Crystal	Space group	Functional	Result	lab value
Cd2AlSbTe2	P3m1	r2SCAN+rVV10	density 5.34 g/cm³; cohesive energy 2.76 eV/atom	-
Hf5Sb3	P6_3/mcm, #193	DFT-r2SCAN	density 12.08 g/cm³; energy above competing phases 64 meV/atom; cohesive energy 5.42 eV/atom; states at Fermi level 0.89 per eV per atom	-
Sr4ZrO6	R-3c	DFT-r2SCAN	density 5.15 g/cm³; energy above competing phases 66 meV/atom; cohesive energy 5.91 eV/atom	-
Cd8Zn3ReTe12	P1, #1	r2SCAN+rVV10	density 5.97 g/cm³; cohesive energy 2.57 eV/atom	-
Tl3S4	R-3m, #166	r2SCAN+rVV10	density 7.51 g/cm³; energy above competing phases 83 meV/atom; cohesive energy 2.97 eV/atom; states at Fermi level 0.17 per eV per atom	-
antiperovskite Lu3InN	-	DFT-r2SCAN	density 10.75 g/cm³; energy above competing phases -67 meV/atom; cohesive energy 5.18 eV/atom; states at Fermi level 0.37 per eV per atom	-
rhombohedral Sb	R-3m, #166	DFT-r2SCAN	density 6.40 g/cm³; cohesive energy 2.55 eV/atom; states at Fermi level 0.067 per eV per atom	density 6.69 g/cm³ (300 K), cohesive energy 62 kcal/mol (0 K)
PrNi4B	P6/mmm	DFT-r2SCAN	density 8.38 g/cm³; energy above competing phases -8 meV/atom; states at Fermi level 0.38 per eV per atom	-
MgNiIn	Fddd, #70	DFT-PBEsol	density 6.46 g/cm³; energy above competing phases -41 meV/atom; states at Fermi level 0.27 per eV per atom	-
Cd2GeS4	I-42m, #121	DFT-r2SCAN	density 3.98 g/cm³; energy above competing phases -3 meV/atom; cohesive energy 3.19 eV/atom	-
RhHf7(P2O7)8	P1, #1	r2SCAN0	density 4.02 g/cm³; energy above competing phases 13 meV/atom	-
CuIn3Sb2Te2	P-4m2	r2SCAN+rVV10	density 5.82 g/cm³; energy above competing phases 13 meV/atom; cohesive energy 3.07 eV/atom	-
Sr3ZrO5	I4/mcm	r2SCAN+rVV10	density 5.04 g/cm³; energy above competing phases 223 meV/atom; cohesive energy 6.05 eV/atom	-
Cu8Hg3IrSi4Te8Se8	C2, #5	r2SCAN+rVV10	density 6.55 g/cm³; energy above competing phases 119 meV/atom; cohesive energy 3.41 eV/atom; states at Fermi level 0.13 per eV per atom	-
TiTe5	Cmcm, #63	vdW-DF3-opt2	density 6.08 g/cm³; energy above competing phases 9 meV/atom; states at Fermi level 0.22 per eV per atom	-
Ti16MnC8As7	P-6m2, #187	DFT-PBEsol	density 5.79 g/cm³; energy above competing phases 74 meV/atom; states at Fermi level 0.61 per eV per atom	-
K2P2S6	Immm, #71	DFT-r2SCAN	density 2.08 g/cm³; energy above competing phases -41 meV/atom; cohesive energy 3.40 eV/atom	-
La3CuSiS7	P6_3, #173	r2SCAN+rVV10	density 4.54 g/cm³; energy above competing phases -55 meV/atom; cohesive energy 5.50 eV/atom	-
TlTaBr3Cl3	R3m	r2SCAN+rVV10	density 4.75 g/cm³; energy above competing phases 31 meV/atom; cohesive energy 3.68 eV/atom	-
NaScP2S6	P-31c	DFT-r2SCAN	density 2.31 g/cm³; energy above competing phases 17 meV/atom; cohesive energy 3.97 eV/atom	-
TiPd5Si	P4/mmm	DFT-PBEsol	density 9.83 g/cm³; energy above competing phases -6 meV/atom; states at Fermi level 0.32 per eV per atom	-
SrZnOSe	P6_3mc, #186	DFT-r2SCAN	density 4.98 g/cm³; energy above competing phases 0 meV/atom; cohesive energy 4.16 eV/atom	-
GdFeSi	P4/nmm, #129	DFT-r2SCAN	density 7.23 g/cm³; energy above competing phases 44 meV/atom; cohesive energy 4.97 eV/atom; states at Fermi level 0.49 per eV per atom	-
alpha-quartz SiO2	P3221	DFT-r2SCAN	density 2.63 g/cm³; energy above competing phases -390 meV/atom; cohesive energy 6.47 eV/atom	density 2.65 g/cm³ (α-quartz (low quartz)), cohesive energy 1851 kJ/mol (quartz, 0 K)